{"formula": "CuAg₂Al₃S₆", "sg": "C2", "xc": "DFT (PBEsol)", "isotropic aggregate V_P [km/s]": 5.401, "shear sound speed (polycrystalline) [km/s]": 2.512, "Debye temperature from elastic wave velocities [K]": 311.6}
{"formula": "BaPt4Au", "sg": "P-6m2", "xc": "DFT (PBEsol)", "isotropic aggregate V_P [km/s]": 3.981, "shear sound speed (polycrystalline) [km/s]": 2.082, "Debye temperature from elastic wave velocities [K]": 258.5}
{"formula": "WMoRh₂", "sg": "Pmmm", "xc": "DFT (PBEsol)", "isotropic aggregate V_P [km/s]": 6.156, "shear sound speed (polycrystalline) [km/s]": 3.446, "Debye temperature from elastic wave velocities [K]": 469.9}
{"formula": "Cu2C", "sg": "Fm-3m", "xc": "PET-OMat-S (machine-learned potential)", "isotropic aggregate V_P [km/s]": 6.120, "shear sound speed (polycrystalline) [km/s]": 3.185, "Debye temperature from elastic wave velocities [K]": 488.6}
{"formula": "Rb₂KIrO₆", "sg": "Fm-3m", "xc": "SevenNet-0 (machine-learned potential)", "isotropic aggregate V_P [km/s]": 3.010, "shear sound speed (polycrystalline) [km/s]": 1.196, "Debye temperature from elastic wave velocities [K]": 153.1}
{"formula": "HfCu₃", "sg": "Pm-3m", "xc": "SevenNet-0 (machine-learned potential)", "isotropic aggregate V_P [km/s]": 3.482, "shear sound speed (polycrystalline) [km/s]": 1.477, "Debye temperature from elastic wave velocities [K]": 203.2}
{"formula": "ScTiNi₄", "sg": "F-43m", "xc": "PET-OMat-S (machine-learned potential)", "isotropic aggregate V_P [km/s]": 6.009, "shear sound speed (polycrystalline) [km/s]": 3.132, "Debye temperature from elastic wave velocities [K]": 443.2}
{"formula": "CaTlSbBr₂Cl₄", "sg": "C2", "xc": "DFT (PBEsol)", "isotropic aggregate V_P [km/s]": 2.481, "shear sound speed (polycrystalline) [km/s]": 1.189, "Debye temperature from elastic wave velocities [K]": 124.1}